Tin at the tantalum position in TaNbC2 (space group P3m1, #156) (on 1 of 9 sublattice sites) was studied in GGA-PBE, where its lattice parameter a equals 3.070 angstrom, its c equals 5.766 angstrom, its average bond length at the dopant site (6 nearest neighbors) equals 2.457 angstrom and its volumetric strain based on volume per atom equals 1.193 %.

Within r²SCAN, boron at the carbon position in Ti4CN3 (space group R-3m, #166) (on 1 of 4 sublattice sites) is found to have a lattice parameter a of 3.019 angstrom, a c of 29.66 angstrom, an average bond length at the dopant site (6 nearest neighbors) of 2.157 angstrom and a volumetric strain based on volume per atom of 0.702 %.

Within GGA-PBEsol, MgCdZnO3 (space group Cm, #8) is found to have a lattice parameter a of 11.08 angstrom, a cell length b of 3.317 angstrom and a c of 4.714 angstrom.

Within r²SCAN, magnesium at the zinc position (site 3 of 3) in Zn4GeSi3N8 (space group P-4, #81) (on 1 of 8 sublattice sites) is found to have a lattice parameter a of 4.482 angstrom, a c of 8.405 angstrom, an average bond length at the dopant site (4 nearest neighbors) of 2.049 angstrom and a volumetric strain based on volume per atom of 0.380 %.

Si6Ge5C (space group Cm, #8) was studied in r²SCAN, where its lattice parameter a equals 6.526 angstrom, its cell length b equals 11.34 angstrom, its c equals 6.523 angstrom and its β (conventional cell) equals 109.2 degrees.

Within GGA-PBE, InGa2As2Bi (space group P3m1, #156) is found to have a lattice parameter a of 4.285 angstrom, a c of 10.88 angstrom, a ρ_calc of 5.887 g cm⁻³, an average nearest-neighbour interatomic distance of 2.610 angstrom and a shortest interatomic distance of 2.518 angstrom.

PbZnO2 (space group P4/nmm, #129) (at a (001) biaxial strain of +2%, indices referred to the ordered structure's axes) was studied in GGA-PBEsol, where its lattice parameter a equals 4.060 angstrom and its c equals 8.738 angstrom.

Within GGA-PBE, O substituting for N (site 2 of 5) in GaAl4N5 (space group R3m) (5% O) is found to have a lattice parameter a of 3.136 angstrom, a c of 38.40 angstrom, an average bond length at the dopant site (4 nearest neighbors) of 1.980 angstrom and a volumetric strain based on volume per atom of 0.225 %.